thermal Ru ALD on Ru(0001) using sequential pulses of (ethylbenzene)(1,3-butadiene)Ru(0), CH₃CH₂I and H₂, doses: 10 Pa for 2 s then 100 Pa for 10 s then 100 Pa for 10 s, with 5 s purges, PhEt: ethylbenzene | a mean-field microkinetic model on optB88-vdW//rev-vdW-DF2 (worse than guessing on published processes) (remark: this model missed its lab check; the precursor already loosens a ligand as it lands; the model has no sink for the precursor's carbon, so any that stays limits growth; no growth of Ru, with solid C favoured; that may be false, as this functional puts deposition too far uphill) | net growth per cycle of ruthenium at a deposition temperature of 200 °C 0.00 atoms/nm²